Calculated properties

Formula & Case & Functional & Remark & Classical capture barrier from the configuration-coordinate curves (hole capture at charge 0) [eV] \\
\hline
m-HfO₂ & interstitial Cu, total spin moment of 0 μB in the +1 charge state and 1 μB in the 0 charge state & DFT-r2SCAN & one charge is never the lowest (negative U); the host also self-traps holes; such barriers missed their lab check, and real ones can be far lower & 2.10 \\